First-principles data

With r2SCAN meta-GGA, we obtain for AuAg<sub>2</sub>SiSe<sub>4</sub> (#121) a lattice constant a of 5.835 Å, a c-axis length of 11.68 Å, a ρ<sub>calc</sub> of 6.318 g/cc, a ⟨d<sub>NN</sub>⟩ of 2.412 Å and a shortest interatomic contact of 2.289 Å.